Simulation summary

| Compound | Space group | Functional | Remark | Result |
|---|---|---|---|---|
| NiGaBO4 | Cmcm, orthorhombic | HSE06 hybrid DFT | - | theoretical least direct gap 4.79 eV |
| C11H11N5O7 | Cc, monoclinic | r2SCAN+rVV10 | - | theoretical least direct gap 2.22 eV |
| YPaN2Te | I4mm | HSE06 hybrid DFT | - | theoretical least direct gap 2.19 eV; theoretical band gap with spin-orbit coupling 1.57 eV; theoretical least direct gap with spin-orbit coupling 1.88 eV |
| NiCoPuO6 | P-31c | r2SCAN+U | - | theoretical least direct gap 1.19 eV; theoretical band gap with spin-orbit coupling 1.02 eV |
| C4H5ClN2O4 | P21/c, monoclinic | HSE06 hybrid DFT | - | theoretical least direct gap 4.74 eV; theoretical band gap with spin-orbit coupling 4.69 eV |
| NaNpBr4 | Imma, orthorhombic | r2SCAN+rVV10 | - | theoretical least direct gap 1.71 eV; theoretical band gap with spin-orbit coupling 1.62 eV |
| GeSeF | C2/m, monoclinic | HSE06 hybrid DFT | - | theoretical least direct gap 2.94 eV; theoretical band gap with spin-orbit coupling 2.45 eV |
| K2Ce2Se5 | Cmce, orthorhombic | r2SCAN+rVV10 | - | theoretical least direct gap 0.50 eV |
| Rb2Tm2PuS6 | C2/m, monoclinic | HSE06 hybrid DFT | 4f levels left out | theoretical least direct gap 2.20 eV |
| LiZrPdAl | F-43m | r2SCAN meta-GGA | - | theoretical least direct gap 1.21 eV |
| AgCr2PaO8 | I-4m2 | HSE06 hybrid DFT | - | theoretical least direct gap 2.23 eV |
| La(SH)3 | P63/m, hexagonal | HSE06 hybrid DFT | - | theoretical least direct gap 3.39 eV; theoretical band gap with spin-orbit coupling 3.38 eV |
| Tl2HgSiS4 | I-42m | HSE06 hybrid DFT | - | theoretical least direct gap 1.72 eV; theoretical band gap with spin-orbit coupling 1.48 eV; theoretical least direct gap with spin-orbit coupling 1.49 eV |
| Rb2Cd2PdCl8 | C2/m, monoclinic | HSE06 hybrid DFT | - | theoretical least direct gap 3.39 eV; theoretical band gap with spin-orbit coupling 3.33 eV |
| MnNBr3 | C2/m, monoclinic | HSE06 hybrid DFT | - | theoretical least direct gap 1.60 eV |
| AgSc2InTe4 | Cmcm, orthorhombic | HSE06 hybrid DFT | - | theoretical least direct gap 0.42 eV; theoretical band gap with spin-orbit coupling 0.18 eV; theoretical least direct gap with spin-orbit coupling 0.39 eV |
| olivine-type CaMnGeO4 | - | HSE06 hybrid DFT | - | theoretical least direct gap 3.46 eV |
| C11H10O3 | P21, monoclinic | HSE06 hybrid DFT | - | theoretical least direct gap 2.68 eV; theoretical band gap with spin-orbit coupling 2.65 eV |
| CsSmSnS3 | P21/m, monoclinic | HSE06 hybrid DFT | 4f levels left out | theoretical least direct gap 1.83 eV; theoretical band gap with spin-orbit coupling 1.74 eV; theoretical least direct gap with spin-orbit coupling 1.81 eV |
| C6H10N18O2 | P-1, triclinic | r2SCAN+rVV10 | - | theoretical least direct gap 3.11 eV |
| CaLaH5 | I41md | HSE06 hybrid DFT | - | theoretical least direct gap 1.65 eV; theoretical band gap with spin-orbit coupling 1.65 eV |
| Sr2HfS4 | P21/m | HSE06 hybrid DFT | - | theoretical least direct gap 3.37 eV; theoretical band gap with spin-orbit coupling 3.37 eV; theoretical least direct gap with spin-orbit coupling 3.37 eV |
| Na2O | Fm-3m | HSE06 hybrid DFT | - | theoretical least direct gap 3.50 eV; theoretical band gap with spin-orbit coupling 3.50 eV |
| AgHgI2 | P-1, triclinic | HSE06 hybrid DFT | - | theoretical least direct gap 2.86 eV; theoretical band gap with spin-orbit coupling 2.30 eV; theoretical least direct gap with spin-orbit coupling 2.68 eV |
| K3CaV2O8 | C2/m, monoclinic | HSE06 hybrid DFT | - | theoretical least direct gap 2.57 eV |
| CsInF4·2H2O | C2/c, monoclinic | HSE06 hybrid DFT | - | theoretical least direct gap 7.26 eV; theoretical band gap with spin-orbit coupling 7.22 eV |
| Zn2Sn2Sb3As | C2, monoclinic | GW (G0W0 from HSE06) | - | theoretical least direct gap 0.51 eV; quasiparticle weight at valence top 0.75; quasiparticle weight at conduction bottom 0.76 |
| RaSrSe2 | R-3m, rhombohedral | HSE06 hybrid DFT | - | theoretical least direct gap 3.30 eV; theoretical band gap with spin-orbit coupling 2.79 eV; theoretical least direct gap with spin-orbit coupling 3.12 eV |
| RbCu2Sc3Te6 | C2/m | r2SCAN+rVV10 | - | theoretical least direct gap 0.56 eV; theoretical band gap with spin-orbit coupling 0.08 eV |
| Sr2H2S | P-3m1, trigonal | HSE06 hybrid DFT | - | theoretical least direct gap 4.09 eV; theoretical band gap with spin-orbit coupling 2.85 eV |
| HgFe2Br6Cl2 | P-3 | HSE06 hybrid DFT | - | theoretical least direct gap 2.57 eV; theoretical band gap with spin-orbit coupling 2.49 eV |
| SrMnO4 | P21/c, monoclinic | r2SCAN+U | - | theoretical least direct gap 0.25 eV |